Simulation summary

formula, case, theory, remark, binding energy per atom relative to isolated adatoms (positive = bound) [eV], energy to remove one atom from the cluster as an isolated adatom [eV], per-atom energy with the bulk metal as zero [eV], mean adsorption energy per atom relative to free atoms (positive = exothermic) [eV]
a 2-atom Pd cluster on α-cristobalite SiO2(101) with 4.9 single silanols per nm², "lowest form found, unreacted with the surface", DFT (PBEsol), the same calculation in r2SCAN+rVV10 missed its lab check; a cluster changed between flat and heaped in this method, 0.19, 0.38, 2.65, 1.79
W_3 on TiN(111) with the next N plane completely substituted by F, "lowest form found, unreacted with the surface", RPBE, the same calculation in r2SCAN+rVV10 missed its lab check; rests on an intact structure that is metastable against reacting with the surface; a cluster changed between flat and heaped in this method; an idealized termination, 3.10, 4.89, 4.52, 3.13